Calculated properties

| compound | space group | method | result |
|---|---|---|---|
| Pd6B | C2/c | r²SCAN | formation energy per atom -0.20 eV per atom |
| Cs2MgGeTe4 | Fddd | HSE06 | theoretical minimum direct band gap 1.37 eV; theoretical electronic band gap Eg with SOC included 1.20 eV |
| Cs12SiTe3F10 | Im-3m | HSE06 | theoretical minimum direct band gap 3.24 eV; theoretical electronic band gap Eg with SOC included 3.02 eV; volumetric mass density 4.42 g cm⁻³; signed distance to the hull of all other phases (positive above) 7 meV atom⁻¹ |
| CaYGaGeO6 | Pm | r²SCAN+rVV10 | formation energy per atom -2.82 eV per atom |
| Ca3MgS4 | Cmmm | r²SCAN | magnetic moment per atom 0.00 μB per atom |
| copper aluminium ditelluride (CuAlTe2) | P21/c | r²SCAN+rVV10 | G 31 GPa; Young's modulus 77 GPa |
| Ba2Ca3Si2N6 | C2/m | r²SCAN+U ΔSCF, scaled to measurement | estimated lowest 4f→5d absorption energy of Ce³⁺ 1.64 eV |
| ScGaO3 | P63cm | r²SCAN | formation energy per atom -2.97 eV per atom |